First-principles data

We ran r²SCAN+rVV10//rev-vdW-DF2 on Ta(NH2)Cl3* → TaCl3* + NH2* on the N-terminated ε-TaN(10-11) surface (remark: this method puts whole depositions too far uphill) and found that its reaction energy for separately adsorbed reactants and products is -0.47 eV.

When the reaction PhEt* → cyclo[C(CHCH3)CHCHCHCHCH]* + H* on Mo(321) (PhEt: ethylbenzene) is calculated with rev-vdW-DF2 (remark: this method missed its lab check), the energy barrier for the surface reaction from the adsorbed initial state is 0.18 eV and the transition-state energy relative to the gas-phase reactant is -2.44 eV.

When gaseous Mo(allyl) (name: (allyl)molybdenum) is calculated with r²SCAN-D4//ωB97X-D3(BJ), the E_el(S = 5/2) − E_el(S = 3/2) is 0.25 eV.

When InAs (F-43m) at 6.25% Zn occupancy of the In site (1.1×10²¹ Zn atoms per cm³) (periodic array of neutral dopants, at the undoped r2SCAN+rVV10 lattice, no spin-orbit coupling) is calculated with TASK on r²SCAN geometries (remark: not checked against measurements), the calculated forbidden energy gap of the dopant-free host is 0.674 eV.

We ran r²SCAN with HSE06 band edges on interstitial Ru in wurtzite GaN (space group P63mc) (in the growth that favours it most, with chemical potentials relative to the elements of -0.79 eV for Ru) (remark: a lower state may be missing; the defect may not keep this charge in a larger cell; an unsure finite-size correction; not checked against measurements) and found that its defect formation energy at the valence band maximum (q = +4) is 4.16 eV.

We ran r2SCAN on an O atom (bonded to 2 Ga and 1 Zn; 2.84 Å from the defect) at interstitial H (charge -1; as a hydroxyl; nearest metals Ga at 2.6 Å, Zn at 2.6 Å, Ga at 2.7 Å, Zn at 2.7 Å and In at 3.0 Å) in a-InGaZnO4 (cooling rate 270 K/ps) (remark: not checked against measurements; a learned potential made the glass; it may ionize in a larger cell; metals trap two of the electrons, and in HSE06 such forms are almost never as stable as charge +1; includes a lasting rearrangement of the glass; without the cell's charged background, about 0.2 eV higher per unit of positive charge; with the core hole its sign may differ) and found that its initial-state ΔBE(O 1s) vs. the O mean in the defect-free film is 0.10 eV and its initial-state oxygen 1s core-electron binding energy minus that of the same atom without the defect is -0.64 eV.

When TiCl4 adsorbed on Si-terminated C54-TiSi2(111) precovered with 17.6 Ti per nm² (1.36 nm² cell) is calculated with optB88-vdW//rev-vdW-DF2 (remark: the same calculation in rev-vdW-DF2 missed its lab check on clean surfaces; it may split as it lands), the adsorption energy E_ads (negative = bound) is -5.92 eV and the change in adsorbate binding energy from the clean surface (positive = weakened, negative = strengthened) is -5.13 eV.

We ran r²SCAN-D4//ωB97X-D3(BJ) on the gas-phase dissociative electron attachment e⁻ + RhCp(PF3) → RhCp⁻ + PF3 (remark: not checked against measurements; a ground state's spin is unsure) and found that its thermodynamic threshold (T = 0 K) is 1.39 eV.

We ran rev-vdW-DF2 on Hf in place of one Sc atom 0.2 Å below the Al/Sc-terminated Al3Sc(111) surface (remark: this method missed its lab check on pure metals) and found that its substitutional energy of Hf at the Sc site (μ_Hf and μ_Sc from the pure solids) is 0.16 eV and its segregation energy E_seg with respect to the same type of site at a depth of 4.9 Å (negative if this site is favoured) is -0.03 eV.

We ran r²SCAN-D4//ωB97X-D3(BJ) on the gas-phase dissociation ZnH(OtBu) → Zn(OtBu) + H (remark: not checked against measurements) and found that its BDE at 0 K is 3.36 eV.

When intact adsorbed NH3 on bare Ir(111) (coverage 0.98 per nm²) is calculated with r²SCAN on r²SCAN+rVV10 geometries, the adsorbate-modified work function is 4.53 eV.

When the gas-phase reaction AlH3(OMe2) → AlH3 + Me2O is calculated with ωB97M(2)//PBE0-D3(BJ) (remark: this method missed its lab check), the reaction enthalpy for bond cleavage at 298 K is 97.1 kJ/mol.